We ran DFT-PBEsol on BaSn<sub>2</sub> (Imma) and found that its ρ is 6.409 g cm⁻³, its mean distance to the closest neighbouring atom is 3.212 Å, its unit-cell edge length a is 4.988 Å, its cell parameter along the b axis is 7.875 Å, its length of lattice vector c is 9.888 Å and its avg. NN distance at the Sn site (4 neighbors) is 3.102 Å.